Calculated properties

With hybrid DFT (HSE06), we obtain for scandium at the titanium position in tetragonal Ag₂CuTiS₄ (silver copper titanium sulfide) (space group I4̄2m) (1 in 4) an energy of substitution of 0.42 eV.